gaseous IrH(PF3)3, name: hydridotris(trifluorophosphine)iridium | ωB97M-V//ωB97X-D3(BJ) | Ir 5d share of the orbital emptied by vertical ionization: 79 % | Ir 6s share of the orbital emptied by vertical ionization: 14 % | root-mean-square radius of the orbital emptied by vertical ionization: 1.3 Å
wurtzite cadmium sulfide (space group P6₃mc), Fe_Cd | DD-RSH-CAM (remark: this method missed its lab check on levels) | emission width at 300 K (electron capture at charge +1): 0.37 eV
the gas-phase dissociative electron attachment e⁻ + n-C5H12 → nPr⁻ + C2H5, parent molecule: pentane | ωB97M-V//ωB97X-D3(BJ) (remark: not checked against measurements) | thermochemical threshold energy at 0 K: 3.78 eV
monoclinic IGZO (InGaZnO₄) (space group P2/m), Fᵢ, Ga and Zn ordered in rows, charge 0, spin 1/2, about Cs symmetry, nucleus: In with 6 O at 2.16 to 2.25 Å, 5.15 Å from the atom with the most spin | HSE | quadrupole coupling eQVzz/h of ¹¹⁵In: 207 MHz | field-gradient asymmetry η: 0.49 | net spin on the atom (in its Voronoi cell): -0.001 electrons | net p spin on the atom (in its PAW sphere): -0.001 electrons
Ti₂InC MAX phase | r²SCAN | lattice constant a: 3.132 Å | lattice constant c: 14.141 Å [experimental value: a = 3.13, c = 14.06 Å (MAX phase)]
β-silicon carbide, O_C-Vac_Si, 3C polytype, charge 0, spin 1, about C3v symmetry, nucleus: Si with 4 C at 1.88 to 1.89 Å, 4.65 Å from the atom with the most spin, mean of 3 alike | PBEsol on HSE06 geometries (remark: the isotropic part lacks core polarization) | isotropic ²⁹Si hyperfine coupling a: -1.61 MHz | axial ²⁹Si hyperfine coupling b (A∥ = a + 2b): -0.37 MHz
tetragonal tungsten disilicide (WSi₂) (space group I4/mmm), Sn diffusion via vacancies, occupying the Si lattice site, associated with a missing Si atom | r²SCAN (remark: not checked against measurements; may not be converged with the cell's size) | solute-vacancy binding energy (positive if they attract): 0.54 eV
bare Ru(0001) surface, (cyclopentadienyl)tris(dimethylamido)hafnium adsorbed on a full inhibitor layer of C6H6 (bound by C6H6 → C6H6*; 2.5 per nm²), supercell area of 1.57 nm² | optB88-vdW//r²SCAN+rVV10 (remark: not checked against measurements) | molecular adsorption energy (negative if bound): -0.95 eV
unsupported (001) nanosheet comprising 6 cationic layers of m-ZrO₂ (P21/c), HF coverage of 2 per 27 Å² on each side | r²SCAN+rVV10 (remark: not checked against measurements) | surface energy (mean of both faces, relative to the crystal and free HF at 0 K): -0.68 J/m² | energy relative to the bulk monoclinic (P21/c) phase and free HF at 0 K: -189.0 meV per cation | energy change from the bare film (per HF taken up, negative if favorable): -2.096 eV
one H atom replacing one Si atom 3.1 Å under the Si-terminated (111) face of TiSi₂ in the C54 structure, axes a < b < c, H sits at the side of the vacancy, whose formation is included | BEEF-vdW on rescaled rev-vdW-DF2 geometries (remark: the same calculation in rev-vdW-DF2 missed its lab check on pure metals; the clean surface is partly reconstructed) | substitution energy (H taken from gaseous ½ H2, Si returned to solid Si): 1.66 eV | segregation energy (from the like site 4.4 Å deep, negative if this site is favored): -0.44 eV
hexagonal La2O3 (space group P-3m1), vacancy of O next to interstitial H, charge -2, spin 3/2, on the O site with 4 La at a mean 2.39 Å, about C3v symmetry, nucleus: La with 1 H at 2.33 Å and 6 O at 2.37 to 2.90 Å, 3.78 Å from the atom with the most spin, mean of 3 alike | r²SCAN on HSE06 geometries (remark: hardly checked against measurements for such a metal; the ground state is unsure; the orbital term is left out, and may be large; the isotropic part lacks core polarization) | isotropic ¹³⁹La hyperfine coupling a: 81.7 MHz | axial ¹³⁹La hyperfine coupling b (A∥ = a + 2b): 5.69 MHz
the reaction SiI2* → SiI* + I* on Ni-terminated δ-Ni2Si(100) (axes b < a < c) | optB88-vdW//rev-vdW-DF2 (remark: the same calculation in rev-vdW-DF2 missed its lab check; a bond is so stretched that an adsorbate may be little more than its pieces; the saddle has no imaginary mode on a rigid slab) | activation barrier from the adsorbed reactant: 0.04 eV